First-principles data

Formula  Symmetry  Case  Theory  Remark  ¹⁷⁷Hf isotropic hyperfine parameter a_iso [MHz]  Axial part (A∥ − A_iso)/2 of the ¹⁷⁷Hf hyperfine tensor [MHz]
monoclinic HfO2  P21/c  N on O's site, charge +2, spin 1/2, on the O site with 3 Hf at a mean 2.08 Å, about C1 symmetry, nucleus: Hf with 7 O at 2.05 to 2.27 Å, 3.1 Å from the atom with the most spin  DD-PBE0 on HSE06 geometries  the isotropic part lacks core polarization  17.3  1.59